{"formula": "AgPt6Sc", "sg": "No. 123", "case": "-0.8% biaxial strain in the (001) plane", "xc": "DFT (r2SCAN)", "strain normal to the (001) plane [%]": 0.940}
{"formula": "Pt2PuSi2", "sg": "No. 129", "case": "+1.5% biaxial strain in the (001) plane", "xc": "DFT (PBEsol)", "remark": "not the ground state", "strain normal to the (001) plane [%]": -1.716}
{"formula": "SbOBr", "sg": "P4/nmm", "case": "+1.5% biaxial strain in the (001) plane", "xc": "HSE06+D3", "strain normal to the (001) plane [%]": -1.777}
{"formula": "Al2Co5Ti3", "sg": "No. 123", "case": "+1.2% biaxial strain in the (001) plane", "xc": "DFT (PBEsol)", "strain normal to the (001) plane [%]": -1.167}
{"formula": "MgPt4PdSb", "sg": "P4/mmm", "case": "+1.5% biaxial strain in the (001) plane", "xc": "DFT (r2SCAN)", "strain normal to the (001) plane [%]": -1.793}
{"formula": "cooperite (PtS)", "case": "-0.75% biaxial strain in the (001) plane", "xc": "DFT (r2SCAN)", "strain normal to the (001) plane [%]": 0.601}
{"formula": "Ge9Sn", "sg": "I-4", "case": "+0.8% biaxial strain in the (001) plane", "xc": "DFT (r2SCAN)", "strain normal to the (001) plane [%]": -0.574}
{"formula": "Rb2GeBr2I2", "sg": "No. 139", "case": "-1% biaxial strain in the (001) plane", "xc": "hybrid DFT (HSE06)", "strain normal to the (001) plane [%]": 0.465}